crystal & case & theory & remark & strain along the c axis if the cell were allowed to relax [%] & basal-plane strain upon cell relaxation [%] & (Δa/a)/N$_{dopant}$ [Å^3] & calculated band gap change due to dopant-induced lattice strain alone [eV] \\
\hline
Ti-substituted 4H-SiC (P63mc, 2.78% of Si atoms replaced, dopant density 1.3×10²¹ cm⁻³) & periodic array of neutral dopants, site beside 4 C (quasi-cubic), at the undoped r2SCAN lattice, site symmetry 3m & r2SCAN meta-GGA & not checked against measurements; another form is close in energy, and other methods may prefer it & 0.158 & 0.286 & 1.81 & 0.007 \\